DFT results

formula, symmetry, theory, remark, energy relative to the composition-weighted average of AgZn and AgLi in their Pm-3m forms [meV per atom]
Ag4Li3Zn, No. 229, r²SCAN, doubtful, -29.56